When the band of the O-H stretch of weakly hydrogen-bonded OH bonded to Si (the higher in wavenumber of 2 such; one mode per cell) at the reacting site before the step O-MoCl4* + H2O → O-MoCl3(OH)* + HCl (earlier: MoCl5 binds at O-H and loses Cl as HCl) on α-cristobalite SiO2(101) with 4.9 single silanols per nm² (1.6 nm² cell) is calculated with DFT (PBEsol) (remark: not checked against measurements), the infrared intensity per cell for polarization perpendicular to the surface is 3.4 km/mol.
We ran r2SCAN meta-GGA on F occupying the oxygen site in underdense a-InGaZnO4 (ρ = 5.24 g cm⁻³) (charge -1, as a fluoride ion, with two electrons trapped near it, with F bonded to Ga at 1.86 Å, Zn at 2.37 Å) (remark: a learned potential made the glass; the ion has left its site, so it's more like an interstitial near a neutral vacancy) and found that its highest harmonic LVM wavenumber of the defect in a rigid host is 459 cm^-1 and its AIM charge q(F) of that atom is -0.80 e.
When a surface O atom (bonded to 2 H and Hf; donating an H bond to O; 0.1 Å above the adsorbate-free surface's top heavy atom) beside reacted ZrCl4 (split into Cl3Zr (on Hf and O) and Cl (on Hf)) on hydroxylated m-HfO2(-111) slab with 2.3 singly coordinated and 2.3 bridge-bonded OH groups per nm² of surface (θ = 0.76 nm⁻²) is calculated with r²SCAN on r²SCAN+rVV10 geometries (remark: other products may be lower), the ground-state partial charge on O from Bader analysis is -1.34 e and the final-state Bader charge of O, including the core-hole charge is -1.04 e.
When GeCl4 on Si(100)-(2×1) where every dimer carries one OH on one atom and one H on the other, the OH always on the same side of the row (coverage 0.85 per nm², reacted: split into GeCl3 (on Si) and Cl (on Si), 1 Ge-Cl bond opened) is calculated with HSE06-D3//r²SCAN+rVV10 (remark: not checked against measurements; the clean slab may have lower forms; other products may be lower), the E_ads for reactive adsorption from the gas phase (negative if exothermic) is -1.55 eV.